crystal, space group, case, functional, remark, result
"surface reaction AlH(CH₃)_ads → AlH_ads + CH₃_ads on NiAl(100), Al termination", -, -, RPBE//rev-vdW-DF2, this method puts whole depositions too far uphill, reaction energy at infinite separation of the adsorbed species -0.18 eV
reaction Ir(C2H4)2(acac)* → Ir(C2H4)2* + acac* on Ir(211) precovered with 7.7 NH per nm², -, "1.82 nm² cell, acac: acetylacetonate", RPBE//rev-vdW-DF2, "the barrier may be far too high, as the path may not begin at the reactant's lowest pose; DFT didn't follow the whole path", "Ea,app (from the gas-phase reactant) 2.80 eV"
amorphous In-Ga oxide (In:Ga = 1:5), -, "O atom (of a hydroxyl; neighbours Ga at 2.02 Å (which has 5 O), Ga at 2.03 Å (5 O); H at 0.973 Å; 0.97 Å from the defect) at interstitial H (charge -1; as a hydroxyl; nearest metals Ga at 2.3 Å, Ga at 2.5 Å, Ga at 2.6 Å, Ga at 2.7 Å and Ga at 2.9 Å)", r2SCAN ΔSCF, "a learned potential made the glass; metals trap two of the electrons, and in HSE06 such forms are almost never as stable as charge +1; includes a lasting rearrangement of the glass; without the cell's charged background, about 0.2 eV higher per unit of positive charge", O 1s core-level shift (CLS) from the mean O binding energy in the pristine film 0.58 eV
SiO2 on Si3N4, -, Si atom (bonded to 3 O at 1.61 to 1.65 Å and 1 Si at 2.43 Å; 1.3 Å from the defect's centre; 5.3 Å into the amorphous SiO2 from the other interface) at an O vacancy (charge 0; 5.2 Å into the amorphous SiO2 from the interface) in a stack, PBEsol ΔSCF on HSE06 geometries, atoms' shifts narrowly missed their lab check; one small model of the interface; the frozen core made Si's shifts 12% too large in test molecules, "Si 2p core-level shift (CLS) referenced to the same atom in the defect-free cell -0.52 eV; Si 2p core-level shift in the initial-state approximation, with respect to the same atom in the absence of the defect -0.06 eV; ΔEB^final(Si 2p), screening term only, vs. the same atom without the defect -0.46 eV"
amorphous In-Ga-Zn oxide (In:Ga:Zn = 3:2:1), -, "In atom (bonded to 5 O; 3.50 Å from the defect) at an O vacancy (charge +2; the missing O was bonded to 1 In and 2 Ga; nearest metals Ga at 1.7 Å, In at 2.3 Å, Ga at 2.9 Å, Ga at 3.0 Å and In at 3.5 Å)", LAK on r2SCAN geometries, "such values missed their lab check, which had only other elements; a learned potential made the glass", QCC C_Q for In-115 -87 MHz
amorphous In-Ga-O with In:Ga = 2:1, -, "In atom (bonded to 6 O; 2.57 Å from the defect) at interstitial H (charge +1; as a hydroxyl; nearest metals In at 2.3 Å, In at 2.6 Å, In at 2.7 Å, In at 2.7 Å and Ga at 3.0 Å)", r2SCAN, "such values missed their lab check, which had only other elements; a learned potential made the glass", QCC C_Q for In-115 223 MHz; asymmetry parameter η of the electric field gradient tensor 0.84
hydroxylated (0001) slab of wurtzite ZnO (bridging OH: 5.6 nm⁻²), -, "surface Zn atom (bonded to 3 O, and to N of the adsorbate; 1.3 Å below the adsorbate-free surface's top heavy atom) beside intact adsorbed HNMe2, coverage 0.92 per nm²", r2SCAN ΔSCF on r2SCAN+rVV10 geometries, the slab has an unscreened polarization field; a bond of the surface opens, relaxation contribution to the Zn 2p3/2 chemical shift with respect to the substrate peak 0.03 eV
bare α-Al2O3(0001), -, "surface Al atom (bonded to 3 O, and to N of the adsorbate; 0.6 Å above the adsorbate-free surface's top heavy atom) beside the adsorbed product of the step NH3 → NH2* + H* (NH3 dissociates at a bond to H), coverage 0.73 per nm²", HSE06 ΔSCF on r2SCAN+rVV10 geometries, "its calibration, in a metal, may not carry over; the product may have lower forms", "Al 2p3/2 core ionization energy (relative to the vacuum level of the surface with no adsorbate, calibrated using one experimental peak) 78.01 eV"
a Si vacancy with added 2 H near the interface of Si2N2O on Si(001), -, 3.5 Å into the Si from interface 1, HSE06, one site in one model; a nearby site is lower; a lower state of another sort isn't counted; a broken-symmetry spin state; an unsure charge correction; not checked against measurements, "Eb relative to 2 free H atoms (positive if bound), at fixed charge q = +2 8.13 eV"
CHCN* → CH* + CN* on Al/Ru-terminated RuAl(110), -, -, harmonic transition-state theory on RPBE//rev-vdW-DF2, -, "decadic logarithm of the forward rate coefficient in s⁻¹ at 200 °C 8.1; decadic logarithm of the forward rate coefficient in s⁻¹ at 300 °C 9.0; decadic logarithm of the forward rate coefficient in s⁻¹ at 400 °C 9.7; common logarithm of the rate constant of the back reaction in s⁻¹ per site, at 300 °C and unit coverages 1.0"
monoclinic zirconia, P2₁/c, "(C_O + Ca_Zr) complex, charge +4, at a 3-fold site of O, C1 symmetry, local vibrational mode: the highest of 4", r2SCAN, -, mode kinetic energy fraction on the defect C 0.72; normalized kinetic energy distribution (KED) weight in the mode for a neighboring O atom 1.27 Å away from the defect's C 0.21; normalized kinetic energy distribution (KED) weight in the mode for a neighboring O atom 1.29 Å away from the defect's C 0.06
aqueous [MoO2(C6H4O2)2]²⁻, -, "distorted octahedral, singlet, ligand bound by 4 phenolic O; ligand, in any protonation state: catecholate", ωB97M-V/SMD//B3LYP-D4 with no outer waters, -, highest occupied orbital eigenvalue εH -7.378 eV; lowest unoccupied molecular orbital (LUMO) energy (state may be diffuse) 0.404 eV; continuum solvation energy -719.5 kJ/mol; μ (center-of-mass origin) 7.09 D